Simulation summary

compound & symmetry & system & functional & remark & theoretical VBM–CBM gap [eV] & experiment \\
\hline
KAg2Cl3 & Immm & on the lattice of KNa2Cl3 & PBE0 & - & 3.90 & - \\
tetragonal CdO$_2$Zn & P4mm & - & DFT-LDA & - & 0.00 & - \\
rhombohedral NiRuSi$_2$V$_2$ & R3m & - & DFT (PBEsol) & doubtful: the gap is so narrow that the bands may be crossed or inverted & 0.11 & - \\
Cr2WMoN4 & Pmm2 & -0.75% biaxial strain in the (001) plane & DFT (PBEsol) & - & 0.00 & - \\
rhombohedral C$_5$TiW$_3$Zr & R3m & at p = 12 GPa & rSCAN & - & 0.00 & - \\
orthorhombic indium monoselenide & Pnma & - & r2SCAN meta-GGA & doubtful & 0.00 & InSe (phase not stated): band gap 1.27 eV (single crystal, n-type, long-wavelength photoresponse cut-off, photocurrent spectrum cut-off) \\
monoclinic O$_6$Si$_2$Sn & C2 & -0.5% [100] uniaxial strain & PBE0@PBE & - & 5.84 & - \\
tetragonal CrO$_6$Te & P4mm & at p = 10 GPa & DFT (PBEsol) & doubtful: the gap is so narrow that the bands may be crossed or inverted & 0.05 & - \\